First-principles data

When the gas-phase formation of Ir(CH₃)(CO)₄ and AlH(CH₃)₂ from IrH(CO)₄ and Al(CH₃)₃ via ligand exchange is calculated with PBE0-D3(BJ)//ωB97X-D3(BJ) (remark: not checked against measurements), the singlet TS enthalpy relative to isolated reactants (T = 298 K) is 173.6 kJ mol⁻¹.
We ran PW6B95-D3(BJ)//ωB97X-D3(BJ) on the pre-reaction adduct for gas-phase formation of MoO(NH₂)F₃ and SiF(NH₂)₃ from MoOF₄ and Si(NH₂)₄ (singlet; second reactant: a molecular model of an amino group; surface modeled: silicon nitride) (remark: not checked against measurements) and found that its relative enthalpy ΔH at 298 K (isolated reactants taken as zero) is -98.0 kJ mol⁻¹.
We ran r2SCAN+rVV10 on the band of the antisymmetric Si-Cl stretch of Cl bonded to Si (2 modes per cell) at the reacting site after the step SiCl2(g) + Cl* → SiCl3* (at a surface Si atom) on Cl-covered Si(110) (1.3 nm² cell) (remark: the product may have lower forms) and found that its mean bond length ⟨r⟩ of the stretching bonds is 2.036 Å and its k∥ (Cartesian, interatomic, along the bond) is 15.1 eV/Å².
When the reaction N-H* + Ru(EtCp)2 → N-Ru(EtCp)* + EtCpH (Ru(EtCp)2 = bis(ethylcyclopentadienyl)ruthenium) at a full inhibitor layer of hexafluoroacetylacetone (enol) (bound by Hhfac + NH2* → C5HO2F6* + NH3; 1.7 per nm²), less one molecule per cell, on amorphous Si3N4 with 4.3 NH2 and 4.3 NH per nm² (1.16 nm² cell, gas at 10 Pa) is calculated with transition-state theory on r2SCAN+rVV10 (remark: not checked against measurements; its edge-sharing tetrahedra may be unusually reactive; one patch of a glass that a learned potential made; the slab has a lower form; with estimated vibrations), the log10(r_net / s⁻¹) per site at 150 °C, competing reactions neglected is -18.3, the log10(r_net / s⁻¹) per site at 250 °C, competing reactions neglected is -14.7 and the log10(r_net / s⁻¹) per site at 350 °C, competing reactions neglected is -12.6.
When As-site-doped InAs (F-43m) with 5.6×10²⁰ Se atoms per cm³ (3.12% of that sublattice) (periodic dopant array, charge state q = 0, cell fixed to the undoped r2SCAN+rVV10 lattice, no SOC) is calculated with HSE06 on r2SCAN geometries (remark: not checked against measurements; the sampled k-points may miss some valleys), the Fermi energy measured from the bottom of the conduction band in the dopant-free host with as many added electrons and a uniform neutralizing background is 1.378 eV.
We ran HSE06 on r2SCAN+rVV10 geometries on a free-standing (011) film of 5 cation layers cut from polar orthorhombic (Pca21) HfO2 (polar axis c, bare) (remark: not checked against measurements; the k-mesh can miss a band edge) and found that its IE (positive polar face) is 5.26 eV, its ionization potential (IP) of the negative polar face is 6.91 eV, its E_vac − E_CBM at the positive polar face is 1.52 eV, its electron affinity χ of the negatively poled surface is 3.16 eV and its calculated Eg (counting any surface states) is 3.74 eV.
When Vac_Ru in Ru (elemental ruthenium) [P6₃/mmc, no. 194] (supercell size increased to 250 sites) is calculated with PBEsol (remark: the same calculation in r2SCAN missed its lab check on diffusion in compounds, but not in pure metals), the formation energy is 2.99 eV.
When one Kr atom in Si₃₀C₁₀O₅₅H₃₀ supercell representing OSG (SiCOH) with 1 terminal methyl per 3 Si (at rest in the deepest energy well of a single cell, centered 2.74 Å from the closest atom of the undisturbed matrix, with a closest contact of 3.02 Å between Kr and H) is calculated with r2SCAN+rVV10 (remark: the glass is a bond-switching model), the highest harmonic vibrational wavenumber of the guest in the rigid glass is 50 1/cm, the harmonic wavenumber ν̃ of the 2nd highest guest mode in a rigid glass matrix is 40 1/cm and the 3rd highest harmonic eigenfrequency of the guest with the glass immobilised is 20 1/cm.